Computed values

Sr₃CaS₃O (space group #38) was studied in PBEsol, where its energy of formation equals -2.3 eV/atom.
Fe₆InSi (space group #123) was studied in SOGGA11, where its energy of formation equals 0.0 eV/atom.